Simulation summary

tetragonal La1 O1 P1 Ti1 (P4/nmm) | MS-PBEl | mean density of states in a window of roughly ±0.4 eV centred on EF: 0.451 states/eV per atom
hexagonal intermetallic Mg14NiSn (P-6m2), neutral vacant Mg site (next to 10 Mg and 2 Ni), periodic cell with 32 atoms | r2SCAN | mean density of states in a window of roughly ±0.4 eV centred on EF: 0.350 states/eV per atom
HfPtSe2Te2 (P-3m1), neutral Se-on-Te antisite, 24-atom cell | HSE06 | mean density of states in a window of roughly ±0.4 eV centred on EF: 0.098 states/eV per atom
MgNi2AsO6 (R3), Si substituting for As, 1 in 4 | PBEsol | mean density of states in a window of roughly ±0.4 eV centred on EF: 0.288 states/eV per atom | degree of spin polarisation around EF: 47.89 % | net spin magnetisation per cell: 10.99 μ_B | maximum spin magnetic moment on a single atom: 1.278 μ_B